Computed values

Ni/Si-terminated NiSi(111) with one Si atom 4.9 Å below the surface replaced by Rh, c > a > b cell setting | rev-vdW-DF2 (remark: this method missed its lab check on pure metals) | reaction energy ΔE for host + Rh(s) → Rh-substituted host + Si(s): 1.70 eV
clean In0.5Ga0.5As(110) slab, surface Ga atom (bonded to 3 As, and to F of the adsorbate; 0.5 Å below the adsorbate-free surface's top heavy atom) beside reacted SF6 (split into F3S (with no bond to the surface), F (on In), F (on As) and F (on Ga)), surface concentration Γ = 0.69 nm⁻² | HSE06 ΔSCF on r²SCAN+rVV10 geometries (remark: its lab check passed, but had no case like this; the alloy is an ordered stand-in; its calibration, in a metal, may not carry over; other products may be lower) | Ga 2p3/2 core ionization energy (relative to the vacuum level of the surface with no adsorbate, calibrated using one experimental peak): 1121.94 eV
orthorhombic NiGe (Pnma, No. 62), MnP-type phase, lattice parameters b < a < c, shear deformation in the (101)[010] system with relaxation of the other stresses | r²SCAN (remark: the structure may change to another form before the highest stress) | stiffness of the softest long-wavelength acoustic mode at a shear strain of 19.9%: -0.2 GPa
Au (Fm-3m), Ta on Au's site at the 1/2⟨110⟩ 60° dislocation, Burgers vector 1/2⟨110⟩, line along ⟨110⟩, glide plane (111), one defect per 8.7 Å of line | GGA-PBEsol (remark: the same calculation in r2SCAN missed its lab check in other metals; only the best place tried, as it's hardly bound or is repelled) | defect–dislocation binding energy, positive for attraction: -0.04 eV